DFT results

When LiLaCdSb2 (No. 47) is calculated with PBEsol, the density of states within about 0.4 eV of the Fermi level is 0.393 states/eV per atom.